{"compound": "zinc blende InP", "space_group": "F-43m", "experimental value": "bulk modulus 71 GPa (cubic)", "method": "revPBE+D3(BJ)", "compression modulus [GPa]": 67}
{"compound": "IrPtSi2", "space_group": "Pmn21", "method": "PET-OMat-S (machine-learned potential)", "compression modulus [GPa]": 202}